Computed values

When ThNi3Ir2 (space group Cmmm, #65) is calculated with DFT (r2SCAN), the total magnetic moment per atom is 0.0 μ_B/atom. When ScRh3Tl2 (space group P-3m1) is calculated with DFT (r2SCAN), the total magnetic moment per atom is 0.0 μ_B/atom. We ran r2SCAN+rVV10 on Tl2SrV4O12 (space group P4/mmm, #123) and found that its total magnetic moment per atom is 0.0 μ_B/atom. We ran DFT (r2SCAN) on Pd2AuBi (space group Fm-3m, #225) and found that its total magnetic moment per atom is 0.0 μ_B/atom. We ran r2SCAN+rVV10 on BaAg2C3S2 (space group P-3m1, #164) and found that its total magnetic moment per atom is 0.0 μ_B/atom. When LiIrH8 (space group P4_2/n, #86) is calculated with DFT (r2SCAN), the total magnetic moment per atom is 0.0 μ_B/atom. When HfV2H (space group P6_3/mmc, #194) is calculated with DFT (PBE), the total magnetic moment per atom is 0.0 μ_B/atom. When Ag5Fe3Al2S10 (space group C2, #5) is calculated with DFT (r2SCAN), the total magnetic moment per atom is 0.0 μ_B/atom. When Cs2V2HF5 (space group P4/mmm, #123) is calculated with r2SCAN+U, the total magnetic moment per atom is 0.0 μ_B/atom. We ran DFT (PBE) on Cr2CuAu (space group P4/mmm) and found that its total magnetic moment per atom is 0.0 μ_B/atom. When CuFe3Ti4O12 (space group Im-3) is calculated with r2SCAN+U, the total magnetic moment per atom is 0.0 μ_B/atom. We ran r2SCAN+D3 on OsC2O2I2 (space group C2/c, #15) and found that its total magnetic moment per atom is 0.0 μ_B/atom. When Li3Sc2Zr2S8 (space group P-3m1, #164) is calculated with DFT (r2SCAN), the total magnetic moment per atom is 0.0 μ_B/atom. We ran DFT (r2SCAN) on CuAl (space group Pm-3m, #221) and found that its total magnetic moment per atom is 0.0 μ_B/atom. When GaAlCl6 (space group Cm) is calculated with r2SCAN+D4, the total magnetic moment per atom is 0.0 μ_B/atom. When ScCo4Pd (space group P63mc) is calculated with DFT (r2SCAN), the total magnetic moment per atom is 1.1 μ_B/atom.